Simulation summary

GGA-PBEsol run on PtRu3 intermetallic (Pmmm, orthorhombic) finished: near-Fermi-level density of states (DOS, window half-width ≈ 0.2 eV) = 1.017 states/eV per atom, mean Fermi velocity ⟨v_F⟩ = 4.800 10⁵ m/s, direction-averaged Drude plasma frequency = 8.095 eV, ρ × λ (directional average) = 4.564 10⁻¹⁶ Ω m²